{"compound": "YLuLa₂O₆", "space_group": "P3̄m1, no. 164", "method": "SG4", "lowest Γ-point phonon frequency excluding acoustic modes (imaginary reported as negative) [cm-1]": -50.36, "average electronic part of the relative permittivity": 4.457, "E_onset (α = 10 μm⁻¹) [eV]": 4.348, "reflectivity at 589 nm [%]": 15.03, "real refractive index (589 nm)": 2.266, "optical constant k at λ = 589 nm": 0.005}
{"compound": "Co₄Ga₃Pb", "space_group": "P4/mmm, no. 123", "method": "PET-OMat-S (machine-learned potential)", "lowest Γ-point phonon frequency excluding acoustic modes (imaginary reported as negative) [cm-1]": 38.26}
{"compound": "LiZrPt₂", "space_group": "P4/mmm, no. 123", "system": "at the lattice parameters of LiNbPt₂", "method": "HSE", "theoretical E_gap [eV]": 0.00}
{"compound": "Hf₂MoGe₂", "space_group": "P4/mbm, no. 127", "method": "r²SCAN", "V/N [Å3/atom]": 17.4}
{"compound": "Au2NiSn", "space_group": "R3m", "method": "GGA-PBEsol", "lowest Γ-point phonon frequency excluding acoustic modes (imaginary reported as negative) [cm-1]": 90.71}
{"compound": "Ni₁₂AlAgCu₂", "space_group": "P1̄, no. 2", "system": "(010) biaxial strain, ε = +3%", "method": "MACE-MPA-0 (machine-learned potential)", "energy relative to the unstrained structure [meV/atom]": 12.23, "mean biaxial stress (tension positive) [GPa]": 5.338}
{"compound": "Hf₃CN₂", "space_group": "C2/m, no. 12", "system": "C2/m ordering, 50% unlike pairs", "method": "GGA-PBEsol", "V/N [Å3/atom]": 11.6}
{"compound": "SrAuIn", "space_group": "Pnma, no. 62", "system": "(001) biaxial strain, ε = +2.25%", "method": "r2SCAN+SOC", "density of electronic states g(E) within roughly 0.4 eV on either side of the Fermi level [states/eV per atom]": 0.482}